DFT results

1. Ag9Cu (space group C2/m): DFT (PBEsol) formation energy 0.03 eV/atom
2. BaLiP (space group P6_3/mmc): DFT (PBEsol) formation energy -0.95 eV/atom